Compound & System & Method & Remark & Interaction energy at a separation of 1.8 Å [eV] & Interaction energy at a separation of 2 Å [eV] \\
\hline
free pair of neutral chromium and cobalt atoms & lowest electronic state found, relative to the separate atoms & scalar-relativistic LDA & not checked against measurements & -2.519 & -2.458 \\